DFT results

| Formula | Symmetry | Case | Theory | Remark | Result |
|---|---|---|---|---|---|
| (0001)-oriented rhombohedral NiF3 surface | #148 | half a layer of Ni termination above 3 F | r²SCAN+U | The electron affinity lies outside the usual range, so it may be wrong | height of occupied surface states above the valence-band maximum (VBM) 0.64 eV; isotropic part of the surface stress tensor (positive for tension) -1.5 N/m |
| (10-10)-oriented trigonal BaZn2V2O8 surface | #147 | half a layer of Ba termination above O | r2SCAN meta-GGA | - | height of occupied surface states above the valence-band maximum (VBM) 0.33 eV; unoccupied surface-state position below the conduction band edge 0.24 eV; isotropic part of the surface stress tensor (positive for tension) 0.1 N/m |
| (110)-oriented rock-salt RbF surface | #225 | RbF termination above RbF | r2SCAN meta-GGA | - | height of occupied surface states above the valence-band maximum (VBM) 0.54 eV; isotropic part of the surface stress tensor (positive for tension) 0.3 N/m |
| YGaF6 | Fm-3m | (100) surface, ending in F over YGaF4 | r2SCAN meta-GGA | - | height of occupied surface states above the valence-band maximum (VBM) 1.46 eV; unoccupied surface-state position below the conduction band edge 0.28 eV; isotropic part of the surface stress tensor (positive for tension) 0.5 N/m |
| (010)-oriented monoclinic CaMg2Ga2N4 surface | #8 | CaMg2Ga2N4 termination above CaMg2Ga2N4 | r2SCAN meta-GGA | - | height of occupied surface states above the valence-band maximum (VBM) 0.42 eV; unoccupied surface-state position below the conduction band edge 0.20 eV; isotropic part of the surface stress tensor (positive for tension) 0.5 N/m |
| (010)-oriented monoclinic SnS2O6F2 surface | #14 | 2 O termination above S, OF and OF | r²SCAN+rVV10 | - | height of occupied surface states above the valence-band maximum (VBM) 0.40 eV; unoccupied surface-state position below the conduction band edge 0.32 eV; isotropic part of the surface stress tensor (positive for tension) 0.2 N/m |
| (100)-oriented orthorhombic Y2P4O13 surface | #20 | half a layer of O termination above 2 O | r2SCAN meta-GGA | - | height of occupied surface states above the valence-band maximum (VBM) 2.08 eV; unoccupied surface-state position below the conduction band edge 2.08 eV; isotropic part of the surface stress tensor (positive for tension) 0.7 N/m |
| (11-20)-oriented rhombohedral Sr4NiO6 surface | #167 | 2 Sr termination above 2 O | r²SCAN+U | - | height of occupied surface states above the valence-band maximum (VBM) 0.19 eV; unoccupied surface-state position below the conduction band edge 0.10 eV; isotropic part of the surface stress tensor (positive for tension) 0.9 N/m |
| (110)-oriented orthorhombic GeB3 surface | #74 | B termination above 2 B | r2SCAN meta-GGA | - | height of occupied surface states above the valence-band maximum (VBM) 0.46 eV; unoccupied surface-state position below the conduction band edge 0.41 eV; isotropic part of the surface stress tensor (positive for tension) -1.2 N/m |
| (210)-oriented cubic CdZn3Te4 surface | #215 | half a layer of Zn termination above Te | r²SCAN+rVV10 | - | height of occupied surface states above the valence-band maximum (VBM) 0.47 eV; isotropic part of the surface stress tensor (positive for tension) 0.1 N/m |
| InMoO4 | Cmmm | (111) surface, ending in O over O and InMo | r²SCAN+U | - | height of occupied surface states above the valence-band maximum (VBM) 0.18 eV; isotropic part of the surface stress tensor (positive for tension) 1.1 N/m |
| (310)-oriented tetragonal ZnCN2 surface | #122 | Zn termination above N, half a layer of C2N4, C, Zn, N and Zn | r2SCAN meta-GGA | - | height of occupied surface states above the valence-band maximum (VBM) 0.72 eV; unoccupied surface-state position below the conduction band edge 0.41 eV; isotropic part of the surface stress tensor (positive for tension) -0.7 N/m |
| (100)-oriented orthorhombic CsBeAsO4 surface | #33 | half a layer of Cs2O2 termination above BeAs, 2 O, O, O, 2 O, BeAs and Cs2O2 | r2SCAN meta-GGA | - | height of occupied surface states above the valence-band maximum (VBM) 0.13 eV; isotropic part of the surface stress tensor (positive for tension) 0.4 N/m |
| (100)-oriented orthorhombic BiInO3 surface | #62 | 2 O termination above BiO | r2SCAN meta-GGA | - | height of occupied surface states above the valence-band maximum (VBM) 0.18 eV; unoccupied surface-state position below the conduction band edge 0.33 eV; isotropic part of the surface stress tensor (positive for tension) 1.9 N/m |
| (110)-oriented tetragonal MgZn2F6 surface | #136 | 3 F termination above Mg2Zn4F6 | r2SCAN meta-GGA | - | height of occupied surface states above the valence-band maximum (VBM) 0.67 eV; isotropic part of the surface stress tensor (positive for tension) 0.5 N/m |
| (100)-oriented tetragonal TaVO4 surface | #109 | O termination above TaVO2 | r²SCAN+U | - | height of occupied surface states above the valence-band maximum (VBM) 0.58 eV; isotropic part of the surface stress tensor (positive for tension) 1.0 N/m |
| (201)-oriented monoclinic Ca5MnO6 surface | #12 | half a layer of Mn termination above O | r²SCAN+U | - | height of occupied surface states above the valence-band maximum (VBM) 0.16 eV; unoccupied surface-state position below the conduction band edge 1.48 eV; isotropic part of the surface stress tensor (positive for tension) 0.4 N/m |
| LiWSbO6 | Pbcn | (130) surface, ending in half a plane of O over half a plane of O and O | r2SCAN meta-GGA | - | height of occupied surface states above the valence-band maximum (VBM) 0.22 eV; unoccupied surface-state position below the conduction band edge 0.17 eV; isotropic part of the surface stress tensor (positive for tension) -0.1 N/m |
| (11-1)-oriented monoclinic BaSeO3 surface | #11 | O termination above SeO | r2SCAN meta-GGA | - | height of occupied surface states above the valence-band maximum (VBM) 0.11 eV; isotropic part of the surface stress tensor (positive for tension) 0.6 N/m |
| (01-18)-oriented rhombohedral Pb2O3 surface | #148 | half a layer of O termination above Pb, half a layer of O and Pb | r2SCAN meta-GGA | - | height of occupied surface states above the valence-band maximum (VBM) 0.19 eV; isotropic part of the surface stress tensor (positive for tension) -0.3 N/m |
| NiSO4 | Cmcm | (112) surface, ending in O over O | r²SCAN+U | - | height of occupied surface states above the valence-band maximum (VBM) 0.43 eV; unoccupied surface-state position below the conduction band edge 0.78 eV; isotropic part of the surface stress tensor (positive for tension) 0.9 N/m |
| (001)-oriented orthorhombic perovskite BaHfS3 surface | - | 2 S termination above S | r2SCAN meta-GGA | - | height of occupied surface states above the valence-band maximum (VBM) 0.38 eV; isotropic part of the surface stress tensor (positive for tension) 0.5 N/m |
| (010)-oriented orthorhombic Ca2Ga2O5 surface | #46 | half a layer of O termination above O | r2SCAN meta-GGA | - | height of occupied surface states above the valence-band maximum (VBM) 0.21 eV; isotropic part of the surface stress tensor (positive for tension) -0.3 N/m |
| LaCuMgFeO6 | Pc | (010) surface, ending in O over O and La | r2SCAN meta-GGA | - | height of occupied surface states above the valence-band maximum (VBM) 0.19 eV; unoccupied surface-state position below the conduction band edge 0.11 eV; isotropic part of the surface stress tensor (positive for tension) 2.4 N/m |
| (10-10)-oriented rhombohedral Ge3(PO4)F3 surface | #146 | Ge (out of Ge2O) termination above F (out of GeF), O, half a layer of F and PO and, on the other side, half a layer of F termination above Ge (out of GeF), GeO (out of Ge2O) and O | r2SCAN meta-GGA | - | height of occupied surface states above the valence-band maximum (VBM) 0.36 eV; mean direction-averaged surface stress (tensile positive) -0.3 N/m |
| (100)-oriented monoclinic CoNbO4 surface | #12 | O termination above Nb | r²SCAN+U | - | height of occupied surface states above the valence-band maximum (VBM) 0.64 eV; unoccupied surface-state position below the conduction band edge 0.13 eV; isotropic part of the surface stress tensor (positive for tension) -0.3 N/m |
| (10-1)-oriented monoclinic K2Co(CO3)2·4H2O surface | #14 | 2 H termination above half a layer of O4H4, O and KC | r²SCAN+U+rVV10 | - | height of occupied surface states above the valence-band maximum (VBM) 0.23 eV; isotropic part of the surface stress tensor (positive for tension) 0.0 N/m |
| (10-10)-oriented hexagonal BaGa2O4 surface | #182 | Ba2O2 termination above Ga2O3 and, on the other side, Ga2O3 termination above Ga2O3 | r2SCAN meta-GGA | - | height of occupied surface states above the valence-band maximum (VBM) 1.15 eV; mean direction-averaged surface stress (tensile positive) 0.1 N/m |
| C12H14O16Zn3 | P-1 | (001) surface, ending in HO over O | r²SCAN+rVV10 | - | height of occupied surface states above the valence-band maximum (VBM) 0.11 eV; isotropic part of the surface stress tensor (positive for tension) -0.2 N/m |
| (100)-oriented orthorhombic LaGaO3 surface | - | O termination above LaGaO | r2SCAN meta-GGA | - | height of occupied surface states above the valence-band maximum (VBM) 0.28 eV; unoccupied surface-state position below the conduction band edge 0.81 eV; isotropic part of the surface stress tensor (positive for tension) 1.5 N/m |
| (001)-oriented monoclinic Ba3B6O11F2 surface | #4 | BaO termination above BO | r2SCAN meta-GGA | - | height of occupied surface states above the valence-band maximum (VBM) 0.40 eV; isotropic part of the surface stress tensor (positive for tension) 0.0 N/m |
| Ca(H2PO4)2·H2O | P-1 | (-123) surface, ending in H over H (out of CaH4O5), O (out of HPO2), H2O (out of CaH4O5), O (out of PO2), PO (out of PO2), H, CaH2O4 (out of CaH4O5), HPO (out of HPO2), HPO2, CaH3O5 (out of CaH4O5) and PO2 | r²SCAN+rVV10 | - | height of occupied surface states above the valence-band maximum (VBM) 0.37 eV; unoccupied surface-state position below the conduction band edge 0.12 eV; isotropic part of the surface stress tensor (positive for tension) 0.3 N/m |